Calculated properties

| crystal | functional | remark | result |
|---|---|---|---|
| the gas-phase ligand exchange Ru(CH3)2Cl2 + Al(CH3)3 → Ru(CH3)3Cl + Al(CH3)2Cl | r²SCAN-D4 on a saddle from the learned potential OrbMol-v2 | not checked against measurements; DFT didn't confirm this saddle | electronic energy of the singlet transition state relative to the separated reactants -45.7 kJ/mol |
| abstraction reaction In(CH$_{3}$)$_{3}$ + Br → In(CH$_{2}$)(CH$_{3}$)$_{2}$ + HBr in the gas phase | PBE0-D3(BJ) on a saddle from the learned potential OrbMol-v2 | not checked against measurements; DFT didn't confirm this saddle | ΔE$_{el}$(TS) vs. isolated reactants for the S = 1/2 path 6.9 kJ/mol |
| gas-phase reaction Pt(CH$_{3}$)F(CO)$_{2}$ + HF → PtF$_{2}$(CO)$_{2}$ + CH$_{4}$ | PBE0-D3(BJ) on a saddle from the learned potential OrbMol-v2 | not checked against measurements; DFT didn't confirm this saddle | electronic energy of the singlet transition state relative to the separated reactants 173.2 kJ/mol |
| the gas-phase oxidative addition MoBr4 + CH4 → MoH(CH3)Br4 | PBE0-D3(BJ) on a saddle from the learned potential OrbMol-v2 | not checked against measurements; DFT didn't confirm this saddle | E(TS) − E(separated reactants), triplet path 326.8 kJ/mol |